Simulation summary

1. amorphous Si3N4 with surface densities of 4.3 NH2 and 4.3 NH per nm², reaction Mo(C6H6)2 → Mo(C6H6)* + C6H6 at a full inhibitor layer of acetylacetone (enol) (bound by Hacac + NH2* → C5H7O2* + NH3; 3.4 per nm²), less one molecule per cell,, A = 1.16 nm² per cell: rev-vdW-DF2//r²SCAN+rVV10 (remark: not checked against measurements; a structure isn't fully relaxed; an unconfirmed saddle; its edge-sharing tetrahedra may be unusually reactive; one patch of a glass that a learned potential made; the slab has a lower form) energy of the transition state with respect to the separated reactants 1.75 eV, inhibitor-induced shift in transition-state energy (inhibited minus uninhibited surface, each at its best site) 0.38 eV
2. Ru(0001) (clean surface), reaction RuO4 → RuO3* + O*, A = 1.01 nm² per cell: RPBE//r²SCAN+rVV10 (remark: r2SCAN+rVV10 missed its lab check on barriers; a higher saddle may lie on the way; other bonds change too; the path was followed in a higher electronic state) energy of the transition state with respect to the separated reactants -2.78 eV, highest barrier measured from an on-path minimum -0.01 eV